{"compound": "PdGa3Sn", "space_group": "P21/m", "method": "DFT-PBEsol", "remark": "without LO-TO splitting", "highest phonon wavenumber at q = 0 (without LO–TO splitting) [1/cm]": 221}
{"compound": "K2HfH6 (10-10)", "space_group": "P-62m", "system": "10.9 Å thick", "method": "DFT (r2SCAN)", "computed band gap Eg [eV]": 3.8}
{"compound": "ordered W0.5Mo4.5Ge3", "space_group": "C2", "system": "Pb_Mo (6-fold site), substitution level 1/18", "method": "hybrid DFT (HSE06)", "D(E) averaged from about 0.4 eV below to about 0.4 eV above EF [states/eV per atom]": 0.540}
{"compound": "VOF", "space_group": "Pnma", "method": "r2SCAN+D3(BJ)-ATM", "largest local spin magnetic moment μ_spin [μ_B]": 1.699}
{"compound": "Cs2HfCl4Br2 (010)", "space_group": "C2/m", "system": "14.7 Å thick", "method": "DFT-PBEsol", "surface energy σ [J m-2]": 0.2}
{"compound": "Ti2AlSn", "space_group": "P4/mmm", "system": "Al_Sn (q = 0), 32-atom host supercell", "method": "hybrid DFT (HSE06)", "D(E) averaged from about 0.4 eV below to about 0.4 eV above EF [states/eV per atom]": 0.485}
{"compound": "Nb2WSi3C6", "space_group": "P3m1", "system": "Sn_C (site 1 of 6), substitution level 1/24", "method": "hybrid DFT (HSE06)", "D(E) averaged from about 0.4 eV below to about 0.4 eV above EF [states/eV per atom]": 0.217}
{"compound": "YAu3Ga2", "space_group": "P-1", "method": "SOGGA", "D(E) averaged from about 0.4 eV below to about 0.4 eV above EF [states/eV per atom]": 0.353}
{"compound": "Ag2InGaS4", "space_group": "C2/m", "method": "DFT-PBEsol", "CBM effective mass [mₑ]": 0.17}
{"compound": "ScNiAl", "space_group": "P-62m", "method": "DFT (LDA)", "remark": "doubtful: it includes the strain energy of another functional's geometry", "heat of formation [eV per atom]": -0.7}
{"compound": "RhPtCu2", "space_group": "P4/mmm", "system": "Ga_Pt, substitution level 1/8", "method": "WC", "D(E) averaged from about 0.4 eV below to about 0.4 eV above EF [states/eV per atom]": 1.255}
{"compound": "Ga3NAsSb (100)", "space_group": "Imm2", "system": "3.7 Å thick", "method": "PET-OMat-S (machine-learned potential)", "surface energy σ [J m-2]": 0.3}